DFT results

When cubic Li$_3$Sb ([111] axis strained by +1%, remaining dimensions unchanged) is calculated with PET-MAD-S 1.6 (machine-learned potential), the E$_{strain}$ is 0.527 meV atom⁻¹ and the uniaxial normal stress (compression negative) is 0.927 GPa.

We ran MACE-MPA-0 (machine-learned potential) on B1 BaTe (-0.75% strain applied along the [110] axis) and found that its E$_{strain}$ is 0.312 meV atom⁻¹ and its uniaxial normal stress (compression negative) is -0.299 GPa.

When antifluorite Li$_2$S (Fm-3m, no. 225) (strained +4.5% in shear between [110] and [001]) is calculated with PET-OMAD-S (machine-learned potential), the E$_{strain}$ is 2.992 meV atom⁻¹ and the shear stress is 1.440 GPa.

When rock-salt CaSe (Fm-3m, no. 225) (+3% strain applied along the [001] axis) is calculated with DFT (PBE), the E$_{strain}$ is 6.495 meV atom⁻¹ and the uniaxial normal stress (compression negative) is 2.492 GPa.